Simulation summary

With PBEsol, we obtain for cubic STO (space group Pm3̄m) (remark: doubtful) a hole mass (harmonic mean over directions) of 1.141 m_e.
Calculations on tetragonal TiWO₅ (space group I4mm) (cell parameters taken from HfWO₅) with PBEsol (remark: doubtful) yield a hole mass (harmonic mean over directions) of 1.505 m_e.
Calculations on trigonal SnSi₅C₆ (space group P3m1) (-2.4% (0001) biaxial strain, out-of-plane dimension fixed) with PBE yield a hole mass (harmonic mean over directions) of 0.613 m_e, an energy relative to the unstrained cell of 22.44 meV/atom and a mean in-plane stress, positive in tension of -13.74 GPa.
With GFN1-xTB (tight binding), we obtain for rhombohedral SnSi₆C₇ (space group R3m) a hole mass (harmonic mean over directions) of 1.557 m_e.
With LDA, we obtain for tetragonal zircon BVO (space group I4₁/amd) (uniaxial strain ε = -2.4% along [110]) a hole mass (harmonic mean over directions) of 0.737 m_e, an energy relative to the unstrained cell of 0.660 meV/atom and a uniaxial stress, positive in tension of -0.619 GPa.
Calculations on tetragonal yttrium niobate (space group I4₁md) with MS2 yield a hole mass (harmonic mean over directions) of 2.012 m_e.
With PBE, we obtain for monoclinic YInGa₂O₆ (space group Cm) (uniaxial strain ε = +1.2% along [100]) (remark: doubtful) a hole mass (harmonic mean over directions) of 1.535 m_e.
With PBEsol, we obtain for InGaAl3P5 (space group Imm2) (+1.2% biaxial strain in the (010) plane) a hole mass (harmonic mean over directions) of 0.304 m_e, an energy relative to the unstrained cell of 3.065 meV/atom and a mean in-plane stress, positive in tension of 1.947 GPa.
With PBE, we obtain for GeTaNbO6 (space group P42nm) a hole mass (harmonic mean over directions) of 0.923 m_e.
Calculations on orthorhombic SnSiO₄ (space group Fmmm) (cell parameters taken from GeSiO₄) with r2SCAN (remark: doubtful) yield a hole mass (harmonic mean over directions) of 1.605 m_e.
With LDA, we obtain for monoclinic Hf₃ZrS₆Se₂ (space group Pm) (+4.5% (001) biaxial strain) a hole mass (harmonic mean over directions) of 0.517 m_e, an energy relative to the unstrained cell of 42.75 meV/atom and a mean in-plane stress, positive in tension of 6.700 GPa.
With LDA, we obtain for triclinic Ga₃Al₃AsP₅ (space group P1) (pressurized to 1.5 GPa) a hole mass (harmonic mean over directions) of 0.262 m_e.
With PW91, we obtain for a 2D slab of hafnia a hole mass (harmonic mean over directions) of 1.628 m_e and a mean in-plane Young's modulus of the sheet of 160.5 N/m.
With PBE, we obtain for MgZnO2 (space group P3m1) (-1.5% biaxial strain in the (0001) plane) a hole mass (harmonic mean over directions) of 1.024 m_e.
Calculations on orthorhombic BaHgGeSe₄ (space group Ama2) ([001]–[010] shear strain: +5.4%) with PBEsol yield a hole mass (harmonic mean over directions) of 0.756 m_e.
With WC, we obtain for wurtzite MgO (space group P63mc) a hole mass (harmonic mean over directions) of 0.965 m_e.